{"formula": "MgRhCu2", "sg": "I-4m2, #119", "xc": "r2SCAN meta-GGA", "unscreened intraband plasma energy [eV]": 5.37, "lowest bare plasma energy over all polarisations [eV]": 5.15, "energy of the lowest plasmon mode [eV]": 10.15, "localized surface plasmon resonance quality factor −ε_1/ε_2 at 633 nm": 0.22, "absorptance averaged over the solar spectrum in the opaque limit [%]": 40, "T_vis of a 10 nm film [%]": 25}
{"formula": "TlPd2F5", "sg": "Imma, #74", "xc": "r2SCAN meta-GGA", "electron band mass [mₑ]": 1.70}
{"formula": "Y2Pt4AgAl3", "sg": "P-4m2, #115", "xc": "r2SCAN meta-GGA", "resistivity–mean free path product along the worst axis [×10⁻¹⁶ Ω m²]": 23.6}
{"formula": "RbYHgCl6", "sg": "P-31c, #163", "xc": "r2SCAN+rVV10", "energy above the convex hull [meV per atom]": 51, "E_coh [eV atom⁻¹]": 3.52, "mass density [g/cm^3]": 3.40, "ΔE_f with SOC [eV atom⁻¹]": -1.982}
{"formula": "TaWO6", "sg": "Fm-3m", "xc": "r2SCAN meta-GGA", "T_Curie [K]": 154, "mean-field estimate of the ordering temperature [K]": 219, "Curie–Weiss θ [K]": 219, "magnon bandwidth [meV]": 1160}
{"formula": "Rb3MnH5", "sg": "I4/mcm", "xc": "r2SCAN meta-GGA", "bulk modulus B [GPa]": 15}
{"formula": "Sn(BF4)2", "sg": "C2/m, #12", "xc": "r2SCAN+rVV10", "mean Bader charge on tin atoms [e]": 1.76, "mean Bader charge on boron atoms [e]": 2.52, "mean Bader charge on fluorine atoms [e]": -0.85}
{"formula": "BiZnF6", "sg": "R-3, #148", "xc": "r2SCAN meta-GGA", "N(E_F) including spin-orbit coupling [per eV per atom]": 0.27}